Computed values

SevenNet-0 (machine-learned potential) run on InAuCoSb (P2/m) finished: average volume per atom = 20.2 Å³/atom
r²SCAN run on Cu3Sn4 (P-3m1) finished: near-Fermi-level density of states (DOS, window half-width ≈ 0.2 eV) = 0.324 states/eV per atom
r²SCAN+D3(BJ) run on AgNCO (Cmcm), at 4 GPa finished: maximum distance from O to its first-shell neighbors = 1.241 angstrom, relative change in volume ΔV/V0 = -11.48 %
PET-OMAD-S (machine-learned potential) run on ordered In0.5Ga0.5P0.5As0.5 (Pmm2), +1.6% biaxial strain in the (001) plane, other dimensions held finished: total energy per atom referenced to zero strain = 5.256 meV per atom, mean biaxial stress (tension positive) = 2.109 GPa
r²SCAN run on AuAgPd2W2 (Imma), at 4 GPa finished: average volume per atom = 15.7 Å³/atom
LDA run on La2Ni2In (P4/mbm), +2.4% biaxial strain in the (100) plane finished: average volume per atom = 21.4 Å³/atom
MACE-MPA-0 (machine-learned potential) run on VMnKF6 (P312) finished: average volume per atom = 17.5 Å³/atom
PET-OMat-S (machine-learned potential) run on Sn3In3Ni4 (P3m1) finished: lowest zone-center optical phonon frequency (negative if imaginary) = 59.45 cm-1